At the LAK on r2SCAN geometries level, P6_3mc GaN with a substitutional Hg_Ga concentration of 6.1×10²⁰ cm⁻³ (1.39% of Ga sites) (periodic array of neutral dopants, at the undoped r2SCAN lattice, no spin-orbit coupling) (remark: not checked against measurements; its carriers are neither clearly free nor bound) shows a conduction-band shift ΔEc relative to the undoped crystal, aligned at the host cores of -0.020 eV, a spectral weight retained by the conduction band edge of 99 %, a Hg contribution to the conduction band minimum of 1.6 % and an exchange splitting of the conduction band minimum (minority minus majority spin) of 0.019 eV. According to GGA-PBEsol, the band of the Hf-O stretch of O bonded to Hf and Mo (mixed with the skeletal bend at Mo bonded to Cl, N and four O; the lower in wavenumber of 2 such; one mode per cell) at the reacting site after the step N-H* + MoO2Cl2 → N-MoO2Cl* + HCl on aminated monoclinic HfO2(001), with 3.8 bridging NH2 and 3.8 bridging OH per nm² (1.1 nm² cell) (remark: not checked against measurements; the product may have lower forms; less sure, as it couples to atoms that were held) has a surface-normal component of the infrared intensity per cell of 1.7 km/mol. At the RPBE ΔSCF on r2SCAN+rVV10 geometries level, a surface Si atom (bonded to Si and 4 Ti, and to Mo of the adsorbate; 0.1 Å below the adsorbate-free surface's top heavy atom; one of 2 alike) beside intact adsorbed MoCl5 on pristine (001) facet of C54-type TiSi2 (coverage 0.64 per nm²) (remark: its lab check passed, but had no case like this; the thin slab distorts; the surface is metastable, as it has a lower form; at best metastable, as a reacted form is lower) shows a Si 2p3/2 core-level binding energy (CLBE, Fermi-level reference, aligned to one measured peak) of 99.27 eV and a XPS chemical shift of Si 2p3/2 from the substrate component of 0.20 eV. According to r2SCAN on r2SCAN+rVV10 geometries, intact adsorbed hexafluoroacetylacetone (enol) on InP(110) (clean surface) (coverage 0.68 per nm²) has a ΔE_vac (adsorbate-covered minus adsorbate-free surface) of 0.43 eV. At the r2SCAN-D4//ωB97X-D3(BJ) level, the gas-phase ion-pair formation e⁻ + AsMe2(NEt2) → AsMe(NEt2)⁺ + CH3⁻ + e⁻ (remark: not checked against measurements) shows a reaction threshold energy from thermochemistry at 0 K of 8.66 eV. According to RPBE//rev-vdW-DF2, hydrogen adatom on the Ru(10-15) surface precovered with 2.4 ethylbenzene per nm² (1.69 nm² cell, PhEt: ethylbenzene) (remark: the same calculation in rev-vdW-DF2 missed its lab check on clean surfaces) has a ΔEf (vs. H2(g)) of -0.69 eV. At the PBEsol on r2SCAN geometries level, Rh diffusion by exchange with a vacancy in Ir (space group No. 225) (on Ir's site, paired with a vacancy of Ir) (remark: not checked against measurements) shows an activation energy for migration in three dimensions of 2.78 eV, a peak energy of the highest impurity–vacancy exchange step, measured from the most strongly bound impurity–vacancy pair of 2.43 eV and a binding energy of the solute–vacancy pair (positive values mean binding) of 0.00 eV. At the r2SCAN ΔSCF on r2SCAN+rVV10 geometries level, an N atom (in C2H10N3Si; bonded to H, N and Si) of the adsorbed product of the step N-SiH(NMe2)2* + N2H4 → N-SiH(NMe2)(NHNH2)* + HNMe2 (earlier: SiH(NMe2)3 binds at N-H and loses NMe2 as HNMe2) on β-Si3N4(0001) with 6.0 NH2 and 6.0 NH per nm² (coverage 0.67 per nm²) (remark: its lab check passed, but had no case like this; the product may have lower forms) shows an EB(N 1s) (adsorbate-free surface E_vac = 0, calibrated to one experimental line) of 403.21 eV, a XPS chemical shift of N 1s from the substrate component of 2.79 eV, an initial-state contribution to the N 1s core-level shift relative to the substrate peak of 1.78 eV and a final-state contribution to the N 1s core-level shift relative to the substrate peak of 1.01 eV. According to r2SCAN+rVV10, barium and tungsten co-doped Hf0.5Zr0.5O2, monoclinic P21/c polymorph, 6.25% and 6.25% of cation sites respectively (stress-free, one quasi-random Hf14Zr14Ba2W2O64 cell) (remark: not checked against measurements) has an energy referenced to the polar Pca21 structure of -21.0 meV per formula unit. According to PBEsol on r2SCAN geometries, Zr-site Be in amorphous ZrB2 (mean over sites) (remark: not checked against measurements; a learned potential made the glass) has a substitutional energy with respect to bulk beryllium and bulk zirconium of 2.77 eV. According to HSE06//r2SCAN+rVV10, Si0.5Ge0.5(100)-(2×1), with one H on each dimer atom, after adsorbing 3.3 HF per nm² (1.23 nm² cell) (remark: a rebuilt layer, which a real surface needn't reach; one random arrangement of the alloy; r2SCAN+rVV10 missed its lab check on level shifts) has a vacuum-referenced VBM of the slab's upper half of -5.81 eV and a local LUMO energy in the slab's upper half (vacuum level as zero) of -3.79 eV. According to r2SCAN meta-GGA, an O vacancy with added 2 H near the interface of SiO2 on Si(001) (model 2) (0.8 Å into the Si from interface 1) (remark: one site in one model; a metastable level in HSE06; the same calculation in HSE06 missed its lab check) has a Fermi energy relative to the Si VBM at which charge states +2 and +1 are equally stable of 0.03 eV and a Fermi energy relative to the Si VBM at which charge states -1 and -2 are equally stable of 0.58 eV. According to r2SCAN meta-GGA, an O atom (bonded to 1 In and 3 Zn; 2.73 Å from the defect) at interstitial H (charge -1; as H on metal; nearest metals Zn at 1.6 Å, Zn at 1.8 Å, Zn at 2.7 Å, Zn at 3.0 Å and Ga at 3.1 Å) in amorphous In-Ga-Zn oxide (In:Ga:Zn = 1:1:4) (remark: not checked against measurements; a learned potential made the glass; usually not the lowest form at this charge; without the cell's charged background, about 0.2 eV higher per unit of positive charge; with the core hole its sign may differ) has an initial-state chemical shift of the O 1s binding energy from its mean in the defect-free film of 0.07 eV and an initial-state chemical shift of the O 1s XPS binding energy from the same atom's defect-free value of -0.21 eV. At the r2SCAN ΔSCF on r2SCAN+rVV10 geometries level, a C atom (in C3H9O4Si; bonded to 2 H, O and C) of the adsorbed product of the step O-SiHMe(OEt)* + O3 → O-SiMe(OEt)(OOOH)* (earlier: SiHMe(OEt)2 binds at O-H and loses OEt as EtOH) on α-cristobalite SiO2(101) slab with single (Q3) silanols at a coverage of 4.9 nm⁻² (coverage 0.61 per nm²) (remark: not checked against measurements; the product may have lower forms) shows a core-level C 1s binding-energy shift (relative to C bonded to 2 H, O and C in gaseous SiHMe(OEt)2) of 0.25 eV, an initial-state part of the C 1s shift (relative to C bonded to 2 H, O and C in gaseous SiHMe(OEt)2) of 0.81 eV and a final-state (screening) part of the C 1s shift (relative to C bonded to 2 H, O and C in gaseous SiHMe(OEt)2) of -0.56 eV. According to DD-PBE0 on HSE06 geometries, a nearest-neighbor Ga_Al–V_Al pair in sapphire (Al2O3) (charge -1, spin 1, about C1 symmetry, nucleus: Al with 6 O at 1.89 to 1.94 Å, part of the defect, 3.74 Å from the atom with the most spin) has a ²⁷Al quadrupolar coupling constant of 3.87 MHz and an atomic spin population (Voronoi partitioning) of 0.000 electrons. At the rev-vdW-DF2 level, the reaction SiBr3N(CH3)2* → N(CH3)2* + SiBr3* on Mo/Si-terminated tetragonal MoSi2(110) (remark: this method missed its lab check; an adsorbate has partly split; only an estimate, as no saddle converged) shows an intrinsic activation energy of the surface step, from the adsorbed reactant of 1.00 eV.